Calculations on migration of the Be interstitial in Ta (P42/mnm) with RPBE on r2SCAN geometries (remark: the same calculation in r2SCAN missed its lab check) yield a maximum saddle-point energy along the path, referenced to the guest atom on a substitutional site of 1.76 eV.
With optB86b-vdW on r2SCAN geometries, we obtain for migration of the Li interstitial in Hf (P63/mmc) (remark: the same calculation in r2SCAN missed its lab check) a maximum saddle-point energy along the path, referenced to the guest atom on a substitutional site of 2.29 eV.